wurtzite CdS (P6_3mc), -1.6% uniaxial deformation along [11-20] / PBEsol / frequency of the lowest Γ-point optical mode (negative values denote imaginary frequencies): 40.87 cm⁻¹
2H-Ge, -1.6% equibiaxial strain in (10-10) / Tersoff (force field) / frequency of the lowest Γ-point optical mode (negative values denote imaginary frequencies): 108.8 cm⁻¹